We ran MACE-MPA-0 (machine-learned potential) on the (110) surface of SrAgO2 [C2/m] (8.6 Å film) and found that its surface energy σ is 0.89 J/m^2.
We ran GGA-PBEsol on the (100) surface of Sr2MnO3Cl [P4/nmm, tetragonal] (3.9 Å film) and found that its surface energy σ is 0.74 J/m^2.
We ran SevenNet-l3i5 (machine-learned potential) on the (10-10) surface of FeCo3 [P-3m1, trigonal] (10.6 Å film) and found that its surface energy σ is 2.23 J/m^2.
When the (100) surface of Hf2Te3 [P21/m, monoclinic] (13.9 Å film) is calculated with SG4 (remark: doubtful: it includes the strain energy of another functional's geometry), the surface energy σ is 0.68 J/m^2.
When the (110) surface of Y4AgIn [P4/mmm, tetragonal] (7.5 Å film) is calculated with PET-OMat-S (machine-learned potential), the surface energy σ is 0.80 J/m^2.
We ran GGA-PBEsol on the (110) surface of YScRuAg [P4mm, tetragonal] (7.0 Å film) and found that its surface energy σ is 1.41 J/m^2.
We ran r²SCAN on the (100) surface of CaPtAuAl2 [P4/nmm, tetragonal] (8.6 Å film) and found that its surface energy σ is 1.13 J/m^2.
When the (001) surface of Ta2NbC3 [Cmcm] (4.4 Å film) is calculated with GGA-PBEsol, the surface energy σ is 1.95 J/m^2.
We ran HSE on the (10-10) surface of SrAgIn [P-62m, hexagonal] (13.5 Å film) (remark: doubtful: it includes the strain energy of another functional's geometry) and found that its surface energy σ is 0.66 J/m^2.
We ran r2SCAN+rVV10 on the (100) surface of Nb2MnSi2 [P4/mbm, tetragonal] (6.3 Å film) (remark: not the ground state; doubtful: it includes the strain energy of another functional's geometry) and found that its surface energy σ is 2.93 J/m^2.
When the (001) surface of Pd7InSb2As2 [C2/m, monoclinic] (15.1 Å film) is calculated with r²SCAN, the surface energy σ is 1.21 J/m^2.
We ran GGA-PBEsol on the (100) surface of Ti2NiP [P21/m, monoclinic] (9.1 Å film) and found that its surface energy σ is 2.46 J/m^2.
When the (100) surface of In2BSb3 [I-4m2, tetragonal] (8.5 Å film) is calculated with HSE (remark: doubtful: it includes the strain energy of another functional's geometry), the surface energy σ is 0.36 J/m^2.
When the (11-20) surface of Ga4BP4Sb [R3m, rhombohedral] (7.6 Å film) is calculated with LDA (remark: doubtful: it includes the strain energy of another functional's geometry), the surface energy σ is 0.61 J/m^2.
When the (100) surface of CaZn3Al [I4mm, tetragonal] (10.4 Å film) is calculated with PET-MAD-S 1.6 (machine-learned potential), the surface energy σ is 1.07 J/m^2.
We ran r²SCAN on the (111) surface of Na2PdH6 [Fm-3m, cubic] (4.2 Å film) and found that its surface energy σ is 0.21 J/m^2.
We ran r²SCAN on the (101) surface of Ca2ScPd3 [P4/mmm, tetragonal] (9.6 Å film) and found that its surface energy σ is 1.25 J/m^2.
When the (101) surface of Co2PtNi2Al5 [P4/mmm] (11.1 Å film) is calculated with SevenNet-l3i5 (machine-learned potential), the surface energy σ is 1.92 J/m^2.
When the (11-20) surface of Rb2LiRhH6 [P-3m1, trigonal] (8.9 Å film) is calculated with PET-OMat-S (machine-learned potential), the surface energy σ is 0.30 J/m^2.
When the (11-20) surface of NiAs-type aluminium phosphide (10.7 Å film) is calculated with LDA, the surface energy σ is 1.12 J/m^2.
When the (110) surface of ZrCuGa [F-43m, cubic] (12.5 Å film) is calculated with r²SCAN, the surface energy σ is 2.09 J/m^2.
We ran LDA on the (100) surface of ScPtAg [P4/nmm, tetragonal] (8.7 Å film) (remark: doubtful: it includes the strain energy of another functional's geometry) and found that its surface energy σ is 1.79 J/m^2.
We ran PET-OMat-S (machine-learned potential) on the (001) surface of PuPt [Cmcm] (17.0 Å film) and found that its surface energy σ is 1.07 J/m^2.
When the (010) surface of Mg3SSe2 [Cc, monoclinic] (18.6 Å film) is calculated with N12-SX (remark: doubtful: it includes the strain energy of another functional's geometry), the surface energy σ is 0.54 J/m^2.
We ran PET-OMat-S (machine-learned potential) on the (110) surface of Ga3As2Sb [Cmc21, orthorhombic] (4.0 Å film) and found that its surface energy σ is 0.37 J/m^2.
We ran HISS+SOC on the (111) surface of potassium hexabromoiridate (K2IrBr6) [Fm-3m, cubic] (17.6 Å film) (remark: doubtful: it includes the strain energy of another functional's geometry) and found that its surface energy σ is 0.06 J/m^2.
When the (100) surface of Nb5Pd2 [I4/mmm, tetragonal] (4.9 Å film) is calculated with HSE (remark: doubtful: it includes the strain energy of another functional's geometry), the surface energy σ is 2.37 J/m^2.
We ran BEEF-vdW on the (110) surface of Co2Pt [I4/mmm, tetragonal] (9.3 Å film) (remark: doubtful: it includes the strain energy of another functional's geometry) and found that its surface energy σ is 2.13 J/m^2.
When the (11-20) surface of GaAl3As3Sb [P3m1, trigonal] (6.1 Å film) is calculated with GGA-PBEsol, the surface energy σ is 0.65 J/m^2.
When the (110) surface of K2PdF4 [C2/m] (15.0 Å film) is calculated with r²SCAN, the surface energy σ is 0.34 J/m^2.
We ran GGA-PBEsol on the (001) surface of scheelite-type potassium tetraoxotechnetate(VII) [I41/a, tetragonal] (6.3 Å film) and found that its surface energy σ is 0.15 J/m^2.
When the (100) surface of MnCoZn2 [I4/mmm] (3.6 Å film) is calculated with LDA (remark: doubtful: it includes the strain energy of another functional's geometry), the surface energy σ is 2.51 J/m^2.